Computed values

compound  case  theory  a$_{iso}$(¹⁴N) [MHz]  nitrogen-14 anisotropic hyperfine parameter (A∥ − a)/2 [MHz]  C$_{Q}$(¹⁴N) [MHz]  atomic spin population (Voronoi partitioning) [electrons]
aluminum nitride  complex formed by a Zn dopant on an Al site and a Zn dopant on an Al site, charge +1, spin 3/2, about Cs symmetry, nucleus: N with 2 Al at 1.86 to 1.92 Å and 2 Zn at 1.99 Å, 3.27 Å from the atom with the most spin  PBEsol on HSE06 geometries  3.30  4.79  2.95  0.432